r²SCAN with semicore states run on low-density amorphous structure of InGaZnO4 at 5.24 grams per cubic centimetre, In atom (bonded to 5 O at 2.05 to 2.23 Å), pristine structure from quench run 1 (remark: such values missed their lab check, which had only other elements; a learned potential made the glass) finished: ¹¹⁵In C_Q = 220 MHz
HSE06 on r²SCAN geometries run on amorphous In-Zn-O with In:Zn = 2:1, In atom (bonded to 6 O; 3.28 Å from the defect) at interstitial H (charge +1; as a hydroxyl; nearest metals In at 2.4 Å, In at 2.7 Å, In at 2.8 Å, In at 2.9 Å and In at 3.3 Å) (remark: such values missed their lab check, which had only other elements; a learned potential made the glass; the sign means little, as η is near 1) finished: ¹¹⁵In C_Q = -180 MHz
LAK on r²SCAN geometries run on amorphous oxide with a metal composition of In:Ga:Zn = 1:2:1, In atom (neighbours O at 2.07, 2.12, 2.21, 2.23, 2.24 and 2.40 Å; nearest metal Ga at 3.03 Å; 2.66 Å from the defect) at interstitial H (charge +1; as a hydroxyl; nearest metals In at 2.7 Å, Ga at 2.9 Å, In at 2.9 Å, Ga at 3.2 Å and Ga at 3.3 Å) (remark: such values missed their lab check, which had only other elements; a learned potential made the glass; includes a lasting rearrangement of the glass; the sign means little, as η is near 1) finished: ¹¹⁵In C_Q = 172 MHz, EFG asymmetry parameter η = 0.88
HSE06 on r²SCAN geometries run on amorphous In-Ga-Zn oxide (In:Ga:Zn = 4:2:3), In atom (bonded to 5 O; 3.33 Å from the defect) at an O vacancy holding one H (charge +1; as H on metal; the missing O was bonded to 3 In; nearest metals In at 2.0 Å, In at 2.5 Å, Zn at 2.8 Å, In at 2.9 Å and In at 3.3 Å) (remark: such values missed their lab check, which had only other elements; a learned potential made the glass) finished: ¹¹⁵In C_Q = 205 MHz
LAK on r²SCAN geometries run on amorphous In-Ga-Zn oxide (In:Ga:Zn = 10:1:1), In atom (bonded to 5 O; 3.22 Å from the defect) at an O vacancy holding one H (charge -1; as H on metal; the missing O was bonded to 4 In; nearest metals In at 2.2 Å, In at 2.4 Å, In at 2.5 Å, In at 2.6 Å and In at 2.6 Å) (remark: such values missed their lab check, which had only other elements; a learned potential made the glass; it may ionize in a larger cell; metals trap two of the electrons, and in HSE06 such forms are almost never as stable as charge +1) finished: ¹¹⁵In C_Q = 374 MHz
HSE06 on r²SCAN geometries run on amorphous oxide with a metal composition of In:Ga:Zn = 3:1:2, In atom (bonded to 6 O at 2.02 to 2.52 Å), pristine structure from quench run 1 (remark: such values missed their lab check, which had only other elements; a learned potential made the glass) finished: ¹¹⁵In C_Q = -267 MHz
LAK on r²SCAN geometries run on amorphous In-Zn-O with In:Zn = 1:1, In atom (bonded to 5 O; 2.56 Å from the defect) at an O vacancy (charge +2; the missing O was bonded to 4 In; nearest metals In at 2.1 Å, In at 2.3 Å, In at 2.3 Å, In at 2.6 Å and Zn at 3.0 Å) (remark: such values missed their lab check, which had only other elements; a learned potential made the glass) finished: ¹¹⁵In C_Q = 292 MHz
r²SCAN with semicore states run on amorphous oxide with a metal composition of In:Ga:Zn = 1:3:2, In atom (bonded to 4 O at 2.02 to 2.08 Å), pristine structure from quench run 7 (remark: such values missed their lab check, which had only other elements; a learned potential made the glass) finished: ¹¹⁵In C_Q = 117 MHz
r²SCAN with semicore states run on amorphous In2O3, In atom (bonded to 5 O at 2.09 to 2.32 Å), defect-free, quenched sample 2 (remark: such values missed their lab check, which had only other elements; a learned potential made the glass) finished: ¹¹⁵In C_Q = 280 MHz
LAK on r²SCAN geometries run on amorphous oxide with a metal composition of In:Ga:Zn = 3:1:1, In atom (bonded to 6 O at 2.13 to 2.26 Å), pristine structure from quench run 3 (remark: such values missed their lab check, which had only other elements; a learned potential made the glass) finished: ¹¹⁵In C_Q = -186 MHz
r2SCAN run on amorphous oxide with a metal composition of In:Ga:Zn = 2:3:1, In atom (bonded to 5 O; 3.95 Å from the defect) at interstitial H (charge +1; as a hydroxyl; nearest metals Ga at 2.4 Å, In at 2.6 Å, In at 2.9 Å, Zn at 3.0 Å and Ga at 3.1 Å) (remark: such values missed their lab check, which had only other elements; a learned potential made the glass; includes a lasting rearrangement of the glass; the sign means little, as η is near 1) finished: ¹¹⁵In C_Q = -208 MHz, EFG asymmetry parameter η = 0.91
LAK on r²SCAN geometries run on amorphous In-Ga-O with In:Ga = 1:1, In atom (bonded to 5 O at 2.06 to 2.22 Å), pristine structure from quench run 1 (remark: such values missed their lab check, which had only other elements; a learned potential made the glass) finished: ¹¹⁵In C_Q = 80 MHz
r2SCAN run on amorphous In-Zn-O with In:Zn = 1:3, In atom (bonded to 5 O; 1.98 Å from the defect) at an O vacancy (charge +2; the missing O was bonded to 1 In and 3 Zn; nearest metals Zn at 1.7 Å, In at 2.0 Å, Zn at 2.6 Å, Zn at 3.1 Å and Zn at 3.2 Å) (remark: such values missed their lab check, which had only other elements; a learned potential made the glass; the sign means little, as η is near 1) finished: ¹¹⁵In C_Q = 59 MHz, EFG asymmetry parameter η = 0.96
r2SCAN run on amorphous oxide with a metal composition of In:Ga:Zn = 2:1:3, In atom (bonded to 5 O; 2.71 Å from the defect) at interstitial H (charge +1; as a hydroxyl; nearest metals Zn at 2.4 Å, Zn at 2.4 Å, In at 2.7 Å, In at 2.8 Å and In at 2.8 Å) (remark: such values missed their lab check, which had only other elements; a learned potential made the glass) finished: ¹¹⁵In C_Q = 83 MHz, EFG asymmetry parameter η = 0.64
LAK on r²SCAN geometries run on amorphous oxide with a metal composition of In:Ga:Zn = 2:2:1, In atom (bonded to 6 O at 2.13 to 2.24 Å), pristine structure from quench run 3 (remark: such values missed their lab check, which had only other elements; a learned potential made the glass; the sign means little, as η is near 1) finished: ¹¹⁵In C_Q = 127 MHz
LAK on r²SCAN geometries run on amorphous oxide with a metal composition of In:Ga:Zn = 2:1:1, In atom (bonded to 5 O at 2.05 to 2.29 Å), pristine structure from quench run 6 (remark: such values missed their lab check, which had only other elements; a learned potential made the glass; the sign means little, as η is near 1) finished: ¹¹⁵In C_Q = 227 MHz
r²SCAN with semicore states run on amorphous oxide with a metal composition of In:Ga:Zn = 1:3:6, In atom (bonded to 4 O at 2.02 to 2.13 Å), pristine structure from quench run 1 (remark: such values missed their lab check, which had only other elements; a learned potential made the glass) finished: ¹¹⁵In C_Q = -255 MHz
HSE06 on r²SCAN geometries run on amorphous In-Ga-O with In:Ga = 3:1, In atom (bonded to 6 O; to 5 O without the defect; 2.76 Å from the defect) at interstitial H (charge +1; as a hydroxyl; nearest metals In at 2.7 Å, In at 2.8 Å, In at 2.8 Å, In at 3.0 Å and In at 3.0 Å) (remark: such values missed their lab check, which had only other elements; a learned potential made the glass; includes a lasting rearrangement of the glass) finished: ¹¹⁵In C_Q = -412 MHz
LAK on r²SCAN geometries run on amorphous oxide with a metal composition of In:Ga:Zn = 4:1:1, In atom (bonded to 6 O; 3.42 Å from the defect) at interstitial H (charge -1; as H on metal; nearest metals In at 1.7 Å, In at 2.1 Å, In at 3.1 Å, Ga at 3.2 Å and Ga at 3.4 Å) (remark: such values missed their lab check, which had only other elements; a learned potential made the glass; usually not the lowest form at this charge) finished: ¹¹⁵In C_Q = -107 MHz